First-principles data

revPBE run on Ti2WZrC4 [R-3m], biaxially strained by +3% in the (0001) plane, cell otherwise fixed finished: density of states N(E) averaged over approximately EF ± 0.2 eV = 0.308 states/eV per atom